Mg2Au3Al (Cmmm), (110)-oriented surface, terminated by half a layer of Au, with Mg, Au and Al beneath; r2SCAN; outward relaxation of surface Au atoms relative to the slab center: -0.32 Å
ReOF4 (C2/c), (001) surface, ending in O over F and ReF2; r²SCAN+rVV10; outward relaxation of surface O atoms relative to the slab center: 0.08 Å
Cd(NH3)2B6O10N2H6 (Fdd2), (010) surface, ending in H over N; r²SCAN+rVV10; outward relaxation of surface H atoms relative to the slab center: -0.18 Å
Hf6N5 (C2/m), (001) surface, ending in half a plane of N over 3 Hf; r2SCAN; outward relaxation of surface N atoms relative to the slab center: -0.24 Å
δ′-SrSiO3 (P21/c), (100) surface, ending in O over O and Si; r2SCAN; outward relaxation of surface O atoms relative to the slab center: -0.22 Å
MgCoGe (P4/nmm), (100)-oriented surface, MgCoGe-terminated, with MgCoGe beneath; r2SCAN; outward relaxation of surface Mg atoms relative to the slab center: 0.10 Å; outward relaxation of surface Co atoms relative to the slab center: -0.10 Å; outward relaxation of surface Ge atoms relative to the slab center: 0.16 Å
B (boron) (Pnnm), (011)-oriented surface, B-terminated, with B, B and B beneath; r2SCAN; outward relaxation of surface B atoms relative to the slab center: -0.47 Å
NiTi2S4 (C2/m), (40-1)-oriented surface, S-terminated, with Ti beneath; r2SCAN; outward relaxation of surface S atoms relative to the slab center: -0.03 Å
KNa2FeO3 (Pnma), (110)-oriented surface, KFeO-terminated, with Na4O4 beneath; r²SCAN+U; outward relaxation of surface Fe atoms relative to the slab center: -0.23 Å; outward relaxation of surface K atoms relative to the slab center: -0.04 Å; outward relaxation of surface O atoms relative to the slab center: -0.32 Å
CaO2 (C2/c), (111) surface, ending in O over Ca, O and O; r2SCAN; outward relaxation of surface O atoms relative to the slab center: 0.05 Å
Er2Pd2In (P4/mbm), (100)-oriented surface, terminated by half a layer of In, with Pd beneath; r2SCAN; outward relaxation of surface In atoms relative to the slab center: -0.24 Å
half-Heusler TiIrSb, (110)-oriented surface, TiIrSb-terminated, with TiIrSb beneath; r2SCAN; outward relaxation of surface Ti atoms relative to the slab center: -0.16 Å; outward relaxation of surface Ir atoms relative to the slab center: -0.20 Å; outward relaxation of surface Sb atoms relative to the slab center: 0.23 Å
cotunnite-type barium bromide chloride, (001)-oriented surface, Cl-terminated, with Ba beneath; r²SCAN+rVV10; outward relaxation of surface Cl atoms relative to the slab center: 0.05 Å
Ti4IrAg (P4/mmm), (001)-oriented surface, terminated by half a layer of Ag, with Ti beneath; r2SCAN; outward relaxation of surface Ag atoms relative to the slab center: -0.07 Å
β-SbO2 (C2/c), (111) surface, ending in O over O, O and SbO; r2SCAN; outward relaxation of surface O atoms relative to the slab center: 0.05 Å
La2TiVO6 (P2_1/c), (10-1)-oriented surface, O-terminated, with O and O beneath; r²SCAN+U; outward relaxation of surface O atoms relative to the slab center: -0.27 Å
cubic Laves phase YCo2 (Fd-3m), (100)-oriented surface, terminated by half a layer of Y, with 2 Co beneath; r2SCAN; outward relaxation of surface Y atoms relative to the slab center: -0.01 Å
LaIrSiN (P4/nmm), (001) surface, ending in N over La; r2SCAN; outward relaxation of surface N atoms relative to the slab center: -0.02 Å
Ba2RuOF6 (Cc), (010)-oriented surface, F-terminated, with F and Ba beneath; r2SCAN; outward relaxation of surface F atoms relative to the slab center: -0.08 Å
SnTe (Pnma), (101) surface, ending in Sn over Sn; r²SCAN+rVV10; outward relaxation of surface Sn atoms relative to the slab center: -0.69 Å
ordered HgTe0.25Se0.5S0.25 (I-42m), (110)-oriented surface, terminated by half a layer of Se, with Hg beneath; r²SCAN+rVV10; outward relaxation of surface Se atoms relative to the slab center: 0.30 Å
CaV2O6 (calcium metavanadate) (C2/m), (20-1)-oriented surface, O-terminated, with V beneath; r2SCAN; outward relaxation of surface O atoms relative to the slab center: -0.06 Å
ZrTaSb (I4/mmm), (101)-oriented surface, terminated by half a layer of Ta, with Sb beneath; r2SCAN; outward relaxation of surface Ta atoms relative to the slab center: -0.60 Å
cristobalite-type germanium dioxide (P4_12_12), (001)-oriented surface, O-terminated, with Ge beneath; r2SCAN; outward relaxation of surface O atoms relative to the slab center: 0.22 Å
Al2MoO6 (P4_2/mnm), (100)-oriented surface, terminated by 3 O, with Al2Mo beneath; r2SCAN; outward relaxation of surface O atoms relative to the slab center: 0.09 Å
Sr2MgBiSb (Cmc2_1), (130)-oriented surface, Sr-terminated, with Mg beneath; r²SCAN+rVV10; outward relaxation of surface Sr atoms relative to the slab center: -0.13 Å
KNH2SO3 (potassium sulfamate) (Pbcm), (011)-oriented surface, H-terminated, with N, H (out of HO), O (out of HO), O, S, O and 2 K beneath; r2SCAN; outward relaxation of surface H atoms relative to the slab center: -0.05 Å
InGa2Sb3 (Cc), (010) surface, ending in InGaSb over Sb; r²SCAN+rVV10; outward relaxation of surface In atoms relative to the slab center: -0.50 Å; outward relaxation of surface Ga atoms relative to the slab center: -0.55 Å; outward relaxation of surface Sb atoms relative to the slab center: 0.25 Å
Y5Pt2Sb (I4/mcm), (110)-oriented surface, terminated by half a layer of Y2Sb2, with 2 Y beneath; r2SCAN; outward relaxation of surface Y atoms relative to the slab center: 0.03 Å; outward relaxation of surface Sb atoms relative to the slab center: -0.05 Å
LiEuSb (Pnma), (101)-oriented surface, Sb-terminated, with 2 Eu beneath; r²SCAN+rVV10; outward relaxation of surface Sb atoms relative to the slab center: -0.17 Å
wurtzite-derived magnesium germanium nitride, (110)-oriented surface, MgN-terminated, with Mg beneath; r2SCAN; outward relaxation of surface N atoms relative to the slab center: 0.15 Å; outward relaxation of surface Mg atoms relative to the slab center: 0.11 Å
KNbPdTe3 (P21/m), (001) surface, ending in Te over Te and Nb; r²SCAN+rVV10; outward relaxation of surface Te atoms relative to the slab center: 0.32 Å